DFT results

When MnSi₂ (manganese disilicide) (space group I4/mmm) is calculated with DFT-r2SCAN, the density is 5.29 g/cc, the decomposition energy (negative if stable) is 39 meV/atom, the cohesive energy of the solid is 4.39 eV per atom and the N(E_F) is 0.17 per eV per atom. When MnSi2 (tetragonal) is measured, the density is 5.24 g/cm³.